First-principles data

crystal & space group & system & theory & remark & highest optical phonon frequency at Γ [cm^-1] \\
\hline
Fr2CuAgTiS4 & C222 & -2% uniaxial strain along [010] & DFT (r2SCAN) & without LO-TO splitting & 421 \\
In3Al2P3Sb2 & R3m & - & PET-OMat-S+D3(BJ) (machine-learned potential) & without LO-TO splitting & 422 \\
ordered Mg$_{0.2}$Cd$_{0.8}$O & I4/m & (100) in-plane biaxial strain of -2% & DFT (r2SCAN) & without LO-TO splitting & 467 \\
ZrMo2O8 & Pmn21 & -1% uniaxial strain along [001] & DFT-PBEsol & without LO-TO splitting & 1000 \\
BiAsSe & C2/m & under 1 GPa pressure & rVV10 & without LO-TO splitting & 202 \\
La$_2$S$_2$Se & Immm & - & PET-OMat-S+D3(BJ) (machine-learned potential) & without LO-TO splitting & 269 \\
ordered ScTa$_{0.5}$Nb$_{0.5}$Ge & P$\bar{4}$m2 & - & DFT-PBEsol & without LO-TO splitting & 252 \\
Mg2SbN & R-3m & on the lattice of Mg2BiN & DFT (r2SCAN) & without LO-TO splitting & 450 \\